Calculated properties

| Compound | Space group | System | Method | Remark | Cell spin magnetic moment [μB] | Maximum local spin moment [μB] |
|---|---|---|---|---|---|---|
| Ba2In2O5 | P4/mmm | Cd substituting for In, 1 in 8 | r²SCAN | doubtful: the moment doesn't fit the electron count, so bands are partly filled on this k-mesh | 0.556 | 0.076 |